Calculated properties

Zr2TiZn3 in #123, (101) surface plane, 6.1 Å thick layer / LDA / calculated band gap 0.00 eV
BaVAsO6 in P312, (11-20) surface, 10.0 Å film / HSE / calculated band gap 3.91 eV
MnCoPd2Ni8 in #2 / LDA / density of states within about 0.4 eV of the Fermi level 1.431 states/eV per atom / spin polarisation near the Fermi level -43.73 % / largest spin moment on one atom 3.202 μB
TiMo6 in #69, (010) surface plane, 11.1 Å thick layer / LDA / work function 5.03 eV
Hf4ZrS10 in #12, two-dimensional (2D) nanosheet, layer count 2 / LDA / electron affinity 5.52 eV
Ra2PbTeO6 in #225 / r²SCAN / formation energy -2.06 eV/atom
Sr3Al2Hf3O12 in #146, neutral Hf antisite on the Al site (Hf_{Al}) (site 2 of 2), 40 atoms/cell / r²SCAN / net spin moment of the cell 0.907 μB / largest spin moment on one atom 0.103 μB
NbPt2 in #71, (110) surface plane, 9.1 Å thick layer / r²SCAN / work function 4.82 eV
alpha-diplatinum silicide, Re at the Pt position (Re_{Pt}), sublattice concentration 1/16 / HSE / density of states within about 0.4 eV of the Fermi level 0.162 states/eV per atom
HfPdIn in #189, (10-10) surface plane, 13.1 Å thick layer / LDA / density of states within about 0.2 eV of the Fermi level 0.708 states/eV per atom
SbAlTe3 in #11, (010) surface plane, 4.0 Å thick layer / HSE12s / calculated smallest direct gap 2.267 eV
TiMo in #59 / r²SCAN+SOC / density of states within about 0.4 eV of the Fermi level 0.950 states/eV per atom
Ti2WCu4Al in P21/m, (010) surface, 6.7 Å film / GGA-PBEsol / work function 4.02 eV
La3BiO6 in #148, P at the O position (P_{O}) (site 2 of 2), sublattice concentration 1/24 / MACE-MPA-0 (machine-learned potential) / substitution energy 4.95 eV
Mg6YAg4 in P-6m2, Au substituting for Mg (4-fold site), 1 in 18 / HSE / density of states within about 0.4 eV of the Fermi level 0.360 states/eV per atom
L12 VCo3, Rh at the Co position (Rh_{Co}), sublattice concentration 1/24 / HSE / substitution energy -0.90 eV